We ran PBEsol on HSE06 geometries on an O vacancy (charge +2; 3.5 Å into the monoclinic HfO2 from the interface; nearest its centre are O at 0.4 Å, Hf at 2.0 Å and Hf at 2.1 Å) in a stack of m-HfO$_{2}$(001)/a-SiO$_{2}$ heterostructure (remark: atoms' shifts narrowly missed their lab check; one small model of the interface; atoms move off their sites; the defect has rebonded away from its first site) and found that its initial-state O 1s binding energy shift due to the defect, for a single atom 3.2 Å from the defect centre is 0.41 eV, its mean defect-induced chemical shift of the oxygen 1s binding energy (initial state, 2 atoms at 3.7 Å from the defect centre) is 0.43 eV, its defect-induced initial-state Hf 4f binding-energy shift for one atom 3.7 Å from the defect center (lower-valued of 2 site types at that distance) is 0.35 eV and its change in Hf 4f binding energy on introducing the defect (initial-state model, single atom, higher in value of 2 kinds of site 3.7 Å from the defect centre) is 0.57 eV.
When an O atom (neighbours Zn at 1.99 Å (which has 4 O), Zn at 2.02 Å (4 O), Zn at 2.02 Å (4 O), In at 2.21 Å (5 O); 2.44 Å from the defect) at an O vacancy (charge +2; the missing O was bonded to 2 In and 2 Zn; nearest metals Zn at 2.0 Å, In at 2.4 Å, Zn at 2.6 Å, In at 2.9 Å and Zn at 3.3 Å) in amorphous In-Zn oxide (In:Zn = 1:5) is calculated with LAK ΔSCF on r2SCAN geometries (remark: not checked against measurements; a learned potential made the glass; without the cell's charged background, about 0.2 eV higher per unit of positive charge), the O 1s core-level binding energy shift relative to the O average in the defect-free film is 0.22 eV.